{"compound": "(100)-oriented Si slab with a 2×1 reconstruction and every dimer atom singly terminated by Cl", "system": "one impact of a neutral 5 eV Cl atom, θi = 0°, b = 1.91 Å from Si at −1.2 Å and 0.14 Å from Si at −2.5 Å relative to the top, T_slab = 0 K, at max force on the projectile", "method": "r2SCAN molecular dynamics", "remark": "one trajectory, not a mean", "net force on the projectile [eV/Å]": 6.6, "projectile distance to the closest silicon atom [Å]": 2.09, "projectile depth below the topmost host atom (negative if above) [Å]": 0.44, "instantaneous projectile kinetic energy [eV]": 1.62}